Calculated properties

According to r2SCAN+rVV10, P63/mmc Zr(0001) with a P63/mmc Ti(0001) overlayer has an ideal work of separation of 4.03 J/m2, a closest atomic contact across the interface of 2.75 angstrom and a contact potential across the interface of 0.422 eV.
According to r2SCAN+rVV10, C2/c SrSiO3(11-1) on Fm-3m TbN(100) has an ideal work of separation of 0.674 J/m2, a closest atomic contact across the interface of 2.25 angstrom and a potential step due to the interface dipole of 0.0642 eV.
At the r2SCAN+rVV10 level, R-3m GeSb2Te4(0001) with a Fm-3m CeO2(111) overlayer shows an ideal work of separation of 0.308 J/m2, a closest atomic contact across the interface of 3.17 angstrom and a potential step due to the interface dipole of 0.128 eV.
At the r2SCAN+rVV10 level, P-3m1 CaMg2N2(0001) on Pn-3m Cu2O(111) shows an ideal work of separation of 1.60 J/m2, a closest atomic contact across the interface of 1.90 angstrom and a potential step due to the interface dipole of -1.74 eV.
According to r2SCAN+rVV10, Imma Zn2SnO4(100) [spinel (110)] with a C2/m CuAl(11-2) overlayer (remark: this method failed a lab check: work of separation) has an ideal work of separation of 2.28 J/m2.
At the r2SCAN+rVV10 level, I4/mmm In(001) on Fm-3m GeTe(100) (remark: this method failed a lab check: work of separation) shows an ideal work of separation of 0.632 J/m2.
At the r2SCAN+rVV10 level, Fd-3m Ge(110) with a Fm-3m K2SiF6(110) overlayer shows an ideal work of separation of 0.210 J/m2, a closest atomic contact across the interface of 2.69 angstrom and a potential step due to the interface dipole of -0.466 eV.
According to r2SCAN+rVV10, Fm-3m BaS(100) with a R32 Ni3Se2(10-11) overlayer (remark: this method failed a lab check: work of separation) has an ideal work of separation of 0.629 J/m2.
At the r2SCAN+rVV10 level, Fm-3m TiN(100) with a P42/mnm CrO2(110) overlayer shows an ideal work of separation of 2.99 J/m2, a closest atomic contact across the interface of 1.76 angstrom and a contact potential across the interface of 3.19 eV.
At the r2SCAN+rVV10 level, R-3 ZnGeO3(0001) with a Fm-3m Al(111) overlayer (remark: this method failed a lab check: work of separation) shows an ideal work of separation of 0.952 J/m2.
According to r2SCAN+rVV10, P-3m1 MgBe2N2(10-11) with a P63mc InN(11-20) overlayer has an ideal work of separation of 1.15 J/m2, a closest atomic contact across the interface of 1.72 angstrom and a potential step due to the interface dipole of 0.490 eV.
At the r2SCAN+rVV10 level, P6/mmm SrPd5(10-10) on R-3m KLuS2(10-14) (remark: this method failed a lab check: work of separation) shows an ideal work of separation of 1.27 J/m2.